Calculated properties

Within r2SCAN+U, Rb5Fe4O9 [C2] is found to have a volume of 17.6 Å³ per atom. Within r2SCAN meta-GGA, Al4GdMg [F-43m, #216] is found to have a formation energy of -0.26 eV per atom.